Calculated properties

When Al,Gd-codoped t-ZrO2 (P42/nmc) with 6.25% Al and 6.25% Gd on the cation sublattice and 3.12% of O sites vacant for charge compensation (zero stress, one Zr28Al2Gd2O62 special quasirandom structure (SQS)) is calculated with HSE (remark: not checked against measurements; 4f levels left out), the calculated E_g (counting any defect levels) is 5.55 eV. We ran GGA-PBEsol on TiO2 in the rutile structure with Ti partially replaced by Al and Ta (1 and 1, respectively, in 8 formula units) (pseudomorphic (110) film on MoO2, lowest-energy arrangement identified, monoclinic Cm) (remark: not checked against measurements; for one orientation of the dopants) and found that its calculated E_g is 2.13 eV. When polar orthorhombic (Pca21) ZrO2 with Ti on 6.25% of the cation sites ((111) film at -2% biaxial strain, one quasi-random Zr30Ti2O64 cell, uniform polarization reversal with the polar and spacer layers swapping roles) is calculated with HSE06 on r²SCAN+rVV10 geometries, the calculated E_g (at the transition state) is 4.69 eV. We ran HSE06 on r²SCAN+rVV10 geometries on the AbA CbC configuration of the heterobilayer formed by H-WSTe (bottom-up atomic sequence Te/W/S) over WSe2 (bottom-up stacking notation, uppercase anions, strained into a commensurate 1×1 cell) (remark: not checked against measurements) and found that its calculated E_g is 1.16 eV. When scandium-doped Hf0.5Zr0.5O2, monoclinic P21/c polymorph, 6.25% cation-site substitution, 1.56% of O sites vacant as compensation (lattice-matched to the polar phase's (001) plane under -3% biaxial strain, own minimum-energy orientation, cation disorder from a single Hf15Zr15Sc2O63 SQS) is calculated with r²SCAN (remark: not checked against measurements), the calculated E_g (counting any defect levels) is 4.08 eV. When a 5-layer stack of WS2 in AbA BcB CaC AcA CbC stacking (sites labeled bottom to top, uppercase for anions and lowercase for cations) is calculated with HSE06 on r²SCAN+rVV10 geometries (remark: not checked against measurements), the calculated E_g is 1.64 eV. When monoclinic (P21/c) HfO2 with La on 12.5% of the cation sites and W on 6.25% of the cation sites (stress-free, one quasi-random Hf26La4W2O64 cell) is calculated with HSE06 on r²SCAN+rVV10 geometries (remark: not checked against measurements; the monoclinic phase is strongly distorted), the calculated E_g (counting any defect levels) is 4.13 eV. We ran HSE06 on r²SCAN+rVV10 geometries on polar orthorhombic (Pca21) HfO2 with Ca on 3.12% of the cation sites and compensating vacancies on 1.56% of the O sites ((111) film at -3% biaxial strain, one quasi-random Hf31CaO63 cell, lowest unconstrained path found for polarization reversal in 32 formula units) and found that its calculated E_g (at the transition state) is 5.32 eV. When lanthanum-doped ZrO2, monoclinic P21/c polymorph, 6.25% cation-site substitution, 1.56% of O sites vacant as compensation (lattice-matched to the polar phase's (111) plane under 0% biaxial strain, own minimum-energy orientation, cation disorder from a single Zr30La2O63 SQS) is calculated with r²SCAN (remark: not checked against measurements), the calculated E_g (counting any defect levels) is 3.92 eV. We ran LDA on a bilayer van der Waals heterostructure of PtS2 on GaS with parallel AbbA BcA stacking (bottom-up stacking notation, uppercase anions, strained into a commensurate 1×1 cell) (remark: not checked against measurements) and found that its calculated E_g is 1.40 eV. We ran LDA on yttrium-doped zinc blende Zn0.67Mg0.33O, 8.33% of cation sites, with vacancy compensation on 4.17% of cation sites (zero stress, one Zn26Mg16Y4O48 special quasirandom structure (SQS)) (remark: the same calculation in HSE06 missed its lab check) and found that its calculated E_g (counting any defect levels) is 1.49 eV. When silicon-doped Hf0.5Zr0.5O2, monoclinic P21/c polymorph, 18.8% cation-site doping (zero stress, one Hf13Zr13Si6O64 special quasirandom structure (SQS)) is calculated with HSE (remark: not checked against measurements), the calculated E_g (counting any defect levels) is 5.49 eV. When antipolar orthorhombic Hf0.5Zr0.5O2 (Pbca) with 6.25% of the cations replaced by Nb and 3.12% of the anions by N (zero stress, one Hf15Zr15Nb2O62N2 special quasirandom structure (SQS)) is calculated with GGA-PBEsol (remark: not checked against measurements), the calculated E_g (counting any defect levels) is 3.08 eV. When layered hexagonal (held flat) GaN with Sc on 16.7% of the cation sites (clamped to the wurtzite phase's (0001) plane at -2% biaxial strain, one quasi-random Ga40Sc8N48 cell) is calculated with LDA (remark: the same calculation in HSE06 missed its lab check), the calculated E_g (counting any defect levels) is 2.37 eV. We ran HSE06 on r²SCAN+rVV10 geometries on 3-layer MoS2 with AbA BcB CbC stacking (sites labeled bottom to top, uppercase for anions and lowercase for cations) (remark: not checked against measurements) and found that its calculated E_g is 1.58 eV. We ran r²SCAN+rVV10 on gadolinium-doped ZrO2, monoclinic P21/c polymorph, 6.25% cation-site substitution, 1.56% of O sites vacant as compensation (zero stress, one Zr30Gd2O63 special quasirandom structure (SQS)) (remark: not checked against measurements; 4f levels left out) and found that its calculated E_g (counting any defect levels) is 4.09 eV.